DFT-PBEsol predicts that a two-dimensional crystal of Sn2SO (biaxial in-plane strain ε = -1%) has a calculated band gap of 1.36 eV.
revPBE+D3(BJ) predicts that beta-Si3N4 (P63/m) has a calculated band gap of 4.21 eV. Experimentally, Si3N4 (amorphous) has a band gap of 5.0 eV (stoichiometric).
DFT-PBE gives LuSc3Mn4Si4 (Pm) a calculated gap between occupied and unoccupied bands at the sampled k-points (may overestimate the band gap, reported as 0 below 0.1 eV) of 0.00 eV.
DFT (LDA) predicts that PdNi2Si3 (P4mm) (-2% strain applied along the [100] axis) has a volume per atom of 12.0 Å^3/atom.
r2SCAN+D4 predicts that GaBPAs (P3m1) has a formation energy per atom of -0.05 eV atom⁻¹.
DFT (r2SCAN) predicts that Cd2TiSnO6 (R3) (-0.8% (0001) biaxial strain) has a volume per atom of 12.4 Å^3/atom.
DFT (LDA) gives TiVMnFe (P4mm) (under an applied pressure of 2.5 GPa) (remark: doubtful: the average over energy may be far from the value at the Fermi level itself, and can even change the other way) a density of states N(E) averaged over approximately E_F ± 0.2 eV of 0.307 states/eV per atom.
MACE-MPA-0 (machine-learned potential) predicts that CaLaScO4 (I4mm) has a lowest optical phonon frequency at Γ (imaginary shown as negative) of -105.5 1/cm.
PET-OMAD-S (machine-learned potential) gives cubic germanium monosulfide (Fm-3m) (remark: doubtful: it includes the strain energy of another functional's geometry) a formation energy per atom of -0.27 eV atom⁻¹. In the lab, GeS (orthorhombic, Pnma) shows a formation enthalpy of -69 kJ/mol.
DFT-PBEsol predicts that VW3CN3 (P3m1) (at the lattice parameters of NbW3CN3) has a density of states N(E) averaged over approximately E_F ± 0.2 eV of 0.465 states/eV per atom.
DFT (r2SCAN) predicts that B2 iron monosilicide (remark: doubtful) has a density of states N(E) averaged over approximately E_F ± 0.2 eV of 0.174 states/eV per atom.
DFT-PBEsol gives ZrTi3Re8 (P3m1) (+6.75% shear, axes [11-20] and [1-100]) a density of states N(E) averaged over approximately E_F ± 0.4 eV of 0.995 states/eV per atom, an energy relative to the unstrained structure of 14.77 meV per atom and a σ_shear of 4.468 GPa.
DFT-PBEsol predicts that KAlRu2O6 (Imm2) has a volume per atom of 10.7 Å^3/atom.
SevenNet-l3i5 (machine-learned potential) gives Ag3Al (I4/mmm) a volume per atom of 17.3 Å^3/atom.
PET-OMAD-S+D3(BJ) (machine-learned potential) gives W3MoS8 (P-6m2) a volume per atom of 16.5 Å^3/atom.
RPBE gives distrontium rhodate (I4/mmm) (remark: doubtful: it includes the strain energy of another functional's geometry) a formation energy per atom of -1.98 eV atom⁻¹.
DFT-PBE predicts that SnMoO4F2 (Pmmm) (at 2 GPa) has a distance from F to its farthest first-shell neighbor of 2.057 Å and a volumetric strain of -1.481 %.
DFT (LDA) predicts that a two-dimensional crystal of tungsten disulphide has an ionisation energy of 5.93 eV.
PBE+D3(BJ) gives cinnabar-type mercuric selenide (+1.5% (0001) biaxial strain) a perpendicular strain ε_⊥ along the (0001) normal of -1.188 %.
DFT-PBEsol predicts that MnPtTe2 (Pmma) has an a-axis lattice constant of 5.516 Å, a unit-cell parameter b of 4.130 Å, a cell length c of 7.239 Å, a theoretical density of 10.17 g/cm3, an avg. NN distance r_NN of 2.736 Å and a shortest Mn–neighbor distance in the first coordination shell of 2.723 Å.
optB88-vdW gives HfCoGa5 (P4/mmm) a volume per atom of 16.4 Å^3/atom.
DFT (LDA) predicts that NbTiN2 (P4/mmm) has a formation energy per atom of -1.80 eV atom⁻¹.
DFT-PBE gives Mg3Zn2O5 (C2/m) (-3% strain applied along the [001] axis) (remark: doubtful) a direction-averaged hole mass m_h (harmonic mean) of 0.951 m0.
PBE+D3(BJ) gives NbWS3Te (P3m1) (-1.5% (0001) biaxial strain) a density of states N(E) averaged over approximately E_F ± 0.2 eV of 0.462 states/eV per atom, an energy relative to the unstrained structure of 4.007 meV per atom and a mean in-plane stress σ_∥ (positive = tensile) of -2.880 GPa.